crystal  system  theory  remark  result
reaction Ru(cymene)(tmm)* → Ru(tmm)* + cymene* on Ru(0001) precovered with 10.1 H per nm²  1.59 nm² cell, cymene: p-cymene, tmm: trimethylenemethane  r²SCAN+rVV10//rev-vdW-DF2  the same calculation in rev-vdW-DF2 missed its lab check on clean surfaces' barriers; the search may have missed a lower arrangement of the layer; any barrier to entering the layer is left out; DFT didn't follow the whole path  transition-state energy referenced to the vapor-phase reactant -0.78 eV
CH₃CH(CH₃)OH* dissociation to CH₃C(CH₃)OH* + H* on CH₂CHCH₂/Mo(110) with 2.7 CH₂CHCH₂ species/nm²  lateral cell area: 1.12 nm²  RPBE//rev-vdW-DF2  -  transition-state energy referenced to the vapor-phase reactant 1.74 eV; ΔEa,app (covered − clean), with gas-phase reference states 0.77 eV
reaction Rh(MeCp)(chd)* → Rh(MeCp)* + chd* on Rh(100)  chd: 1,3-cyclohexadiene  rev-vdW-DF2  this method missed its lab check; the path may rise further; only an estimate, as no saddle converged  transition-state energy referenced to the vapor-phase reactant -1.19 eV
cleavage of MoCl₅* into MoCl₄* + Cl* on a tetragonal MoSi₂(112) slab terminated by Si and pre-covered by 6.5 CH₃ per nm²  lateral cell area: 1.24 nm²  optB88-vdW//rev-vdW-DF2  the same calculation in rev-vdW-DF2 missed its lab check on clean surfaces' barriers; the layer has a lower arrangement that the search missed; the surface itself rearranges; may include a further rebuilding of the surface; any barrier to entering the layer is left out  transition-state energy referenced to the vapor-phase reactant -0.95 eV
reaction Ti(N(CH3)2)4* → Ti(N(CH3)2)3* + N(CH3)2* on Si-terminated C54-TiSi2(111) precovered with 3.9 N(CH3)2 per nm²  lateral cell area: 1.82 nm²  RPBE//rev-vdW-DF2  the search may have missed a lower arrangement of the layer  transition-state energy referenced to the vapor-phase reactant 3.75 eV
reaction Ir(EtCp)(cod)* → Ir(cyclo[C(CHCH3)CHCHCHCH])(cod)* + H* on Ir(211) precovered with 7.7 O per nm²  1.82 nm² cell, cod: 1,5-cyclooctadiene  r²SCAN+rVV10//rev-vdW-DF2  the same calculation in rev-vdW-DF2 missed its lab check on clean surfaces' barriers; any barrier to entering the layer is left out  transition-state energy referenced to the vapor-phase reactant -1.39 eV
the reaction SiH4* → SiH3* + H* on Si-terminated NbSi2(10-12) precovered with 16.9 Nb per nm²  1.53 nm² cell  RPBE//rev-vdW-DF2  the surface itself rearranges; counts from the reactant's rearranged layer; the layer is metastable  transition-state energy referenced to the vapor-phase reactant -1.81 eV
the reaction Al(EtCp)Cl2* → AlCl2* + (EtCp)* on Al/Ru-terminated RuAl(110)  -  optB88-vdW//rev-vdW-DF2  the same calculation in rev-vdW-DF2 missed its lab check  transition-state energy referenced to the vapor-phase reactant -2.91 eV
elementary step CoH(PF₃)₄* → Co(PF₃)₄* + H* on CoSi(100) (Co/Si termination, I precoverage 3.8 nm⁻²)  lateral cell area: 1.56 nm²  optB88-vdW//rev-vdW-DF2  the same calculation in rev-vdW-DF2 missed its lab check on clean surfaces' barriers; the search may have missed a lower arrangement of the layer; any barrier to entering the layer is left out  transition-state energy referenced to the vapor-phase reactant -0.24 eV
the reaction cyclo[C(CH2CH3)(SiI3)CHCHCHCH]* → cyclo[C(CH2CH3)(SiI2)CHCHCHCH]* + I* on Co/Si-terminated CoSi2(110)  -  RPBE//rev-vdW-DF2  further bonds break past the saddle  transition-state energy referenced to the vapor-phase reactant 0.52 eV
the reaction Al(CH3)2Cl* → Al(CH3)Cl* + CH3* on Al/Ni-terminated NiAl(110) precovered with 8.5 CO per nm²  0.94 nm² cell  RPBE//rev-vdW-DF2  the barrier may be too high, as the path starts above the reactants' lowest state; any barrier to entering the layer is left out  transition-state energy referenced to the vapor-phase reactant 1.91 eV
reaction Al(iPr-amd)(CH3)2* → Al(iPr-amd)(CH3)* + CH3* on Al-terminated Ni2Al3(10-11)  iPr-amd: N,N'-diisopropylacetamidinate  RPBE//rev-vdW-DF2  the barrier may be too low, as DFT didn't follow the whole path; the barrier may be far too high, as the path may not begin at the reactant's lowest pose  transition-state energy referenced to the vapor-phase reactant 0.81 eV